1. FeRhS4 (P21/c), (010) surface, 11.0 Å film: r²SCAN+rVV10 E_vac − E_CBM 4.8 eV
2. Pb6S5Se (Pmmm), P_S defect (site 3 of 3), on 1 of 10 sublattice sites: MACE-MPA-0 (machine-learned potential) energy of substitution 1.6 eV
3. Y3AuAl3Ge2 (P31m), Hf_Y defect, on 1 of 9 sublattice sites: DFT (PBEsol) density of electronic states g(E) within roughly 0.4 eV on either side of the Fermi level 0.473 states/eV per atom
4. indium monophosphide (P4_2/mnm), (001) surface plane, film 10.4 angstroms in thickness: vdW-DF3-opt2 ionization energy 5.3 eV; vs measured: InP (F-43m): ionisation energy 5.7 eV (photoemission threshold)
5. Cs2ZnSi (Cmcm), (010) surface plane, film 15.5 angstroms in thickness: HSE12s computed VBM–CBM gap 0.0 eV
6. Mg2Ir2Si (P4/mbm), (100) surface plane, film 6.1 angstroms in thickness: DFT (PBEsol) computed VBM–CBM gap 0.0 eV
7. CaPd2Sn (P63/mmc), (10-10) surface, 11.8 Å film: DFT (PBEsol) density of electronic states g(E) within roughly 0.2 eV on either side of the Fermi level 0.566 states/eV per atom
8. BeCd2O3 (Cmc2_1), (110) surface plane, film 10.0 angstroms in thickness: HSE06 hybrid DFT E_vac − E_CBM 4.4 eV
9. alpha-V2O5 (Pmmn): r2SCAN meta-GGA length of lattice vector a 3.541 Å, lattice parameter b 11.52 Å; vs measured: a = 11.51, c = 4.37 Å (single crystal, on the paper's own axes)
10. MgHgI2 (R-3m), (11-20) surface, 10.2 Å film: DFT (PBEsol) ionization energy 5.5 eV
11. SbAsTe3 (C2/m), S_Sb defect, on 1 of 6 sublattice sites: rVV10 density of electronic states g(E) within roughly 0.4 eV on either side of the Fermi level 0.250 states/eV per atom
12. Zr2TiS4Se2 (Cm), sheet, 1 layer: HSE03 (remark: doubtful) E_vac − E_CBM 5.2 eV
13. TaCo2 (Fd-3m), Re_Ta defect, on 1 of 8 sublattice sites: r2SCAN meta-GGA (remark: doubtful) total magnetization of the cell 21.6 μ_B
14. BaPd2Ga (P6_3/mmc), (10-10) surface plane, film 7.6 angstroms in thickness: DFT-LDA work function 2.9 eV
15. Mg5CrSi6O18 (P-1), intermediate pair: HSE06 hybrid DFT computed maximum bandgap in the neighbourhood of the Fermi energy 3.687 eV, computed electronic gap between occupied and empty levels 3.687 eV, total magnetization of the cell 8 μ_B, largest local magnetic moment (spin contribution) 3.321 μ_B
16. SnSTe (Imma): r2SCAN meta-GGA length of lattice vector a 7.588 Å, lattice parameter b 8.367 Å, lattice parameter c 10.81 Å